Computed values

interstitial-type O defect near the boundary of non-crystalline HfO2 on non-crystalline InGaZn4O7, interface 2, 0.3 Å deep in a-HfO2, charge +2 bonded to 1 O, charge -2 bonded to 1 Hf + 1 In + 1 Zn / HSE06 (remark: one site in one model; the glass itself may hold the carrier; includes a wider rearrangement of the stack; not converged with the cell's size; its depth differs with its charge; this method missed its lab check; includes rebonding) / vertical trap level E_T − E_V(a-InGaZn4O7) for charge +2 → +1 2.84 eV / E(q = +1, geometry of q = +2) − E(q = +1, relaxed geometry) 2.14 eV / configuration-coordinate difference ΔQ between the +2 and +1 charge states 16.9 amu^½ Å